First-principles data

Compound, Symmetry, System, Method, 5 nm particle formation energy from slabs optimized with a machine learning potential rather than DFT [eV per atom]
Zr6MnBi2, P-62m, -, "r²SCAN, with faces that a learned potential relaxed and DFT didn't", -0.066
Al1 In1 Mg1 Te4, I-4, face: (1 1 2), "r²SCAN+rVV10, with faces that a learned potential relaxed and DFT didn't", -0.495